(101) face of alpha-cristobalite SiO$_2$ carrying 4.9 hydroxyls per square nanometre as single silanols, Cl atom (in Cl2H2O2V; bonded to V; accepting an H bond from O) of the adsorbed product of the step O-VOCl2* + H2O → O-VCl2(OH)2* (earlier: VOCl3 binds at O-H and loses Cl as HCl), coverage 0.61 per nm² by PBEsol ΔSCF on r2SCAN+rVV10 geometries (remark: its lab check passed, but had no case like this; the product may have lower forms) -> Cl 2p3/2 core ionization energy (relative to the vacuum level of the surface with no adsorbate, calibrated using one experimental peak) 204.18 eV
bare, unpassivated ($\bar{1}$11) surface of the monoclinic polymorph of HfO$_2$, Cl atom (in Cl3Ti; bonded to Ti, and to 2 Hf of the surface) of the adsorbed product of the step TiCl3* → TiCl2* + Cl* (earlier: TiCl4 dissociates at its bond to Cl), coverage 0.76 per nm² by PBEsol ΔSCF on r2SCAN+rVV10 geometries (remark: its lab check passed, but had no case like this; the product may have lower forms) -> Cl 2p3/2 core ionization energy (relative to the vacuum level of the surface with no adsorbate, calibrated using one experimental peak) 203.81 eV
Si(100)-(2×1) with two Cl atoms per dimer, one at each end, surface Cl atom (bonded to Ti of the adsorbate; 0.8 Å below the adsorbate-free surface's top heavy atom) beside reacted Ti(OMe)4 (turned into C4H12ClO4Ti (with Cl from the slab, on Si)), coverage 0.85 per nm² by r2SCAN ΔSCF on r2SCAN+rVV10 geometries (remark: its lab check passed, but had no case like this; other products may be lower) -> Cl 2p3/2 core ionization energy (relative to the vacuum level of the surface with no adsorbate, calibrated using one experimental peak) 203.53 eV